[r2SCAN meta-GGA] Ca₂Sc₃Pt₄ in No. 14: electric field gradient V_zz at Ca = -0.93 ×10²¹ V/m², EFG asymmetry parameter η at the Ca site = 0.69, abs(C_Q) for Ca = 0.918 MHz, highest pure quadrupole resonance frequency of calcium = 0.187 MHz
[r2SCAN meta-GGA] Y₃Au₇Ga₄ in No. 12: d_NN(Au–Ga) = 2.52 Å, d_NN(Y–Ga) = 3.10 Å